| Formula | Symmetry | Case | Theory | Remark | Result |
|---|---|---|---|---|---|
| GaAlIn2O6 | #146 | neutral Ga vacancy defect, cell size N_atoms = 40 | DFT (PBE) | - | mean outward shift of the defect site's first shell of neighbours 0.188 Å; largest shift of a host atom 0.313 Å |
| Zr6AlSn | Pm-3 | Ge substituting for Al, 1 in 4 | DFT (PBEsol) | - | density of states within about 0.4 eV of the Fermi level 1.200 states/eV per atom |
| NbScO4 | #88 | (001)-oriented surface, 5.3-Å-thick slab | DFT (PBE) | - | electron affinity 3.4 eV |
| Co2NiSiGe | #156 | (11-20)-oriented surface, 3.8-Å-thick slab | DFT (PBEsol) | - | mean distance to the nearest neighbour 2.307 Å; distance between the film's outermost nuclei 2.310 Å; shortest distance between two atoms 2.276 Å |
| In4Se3S | #156 | neutral S vacancy defect, supercell size: 32 atoms, reference: pure elements | r²SCAN+D3(BJ) | - | formation energy 3.0 eV |
| BiSbSeTe2 | R3m | sheet, 2 layers | rSCAN | doubtful | ionization potential 5.1 eV |
| AlTh2H4 | #140 | neutral Al vacancy defect, supercell size: 42 atoms, reference: pure elements | optB88-vdW | doubtful: it includes the strain energy of another functional's geometry | formation energy 1.8 eV |
| Mo3WTe8 | #25 | neutral Te vacancy defect (site 3 of 4), cell size N_atoms = 24 | LAK | - | computed widest gap near the Fermi level 0.215 eV; computed gap between filled and empty levels 0.215 eV |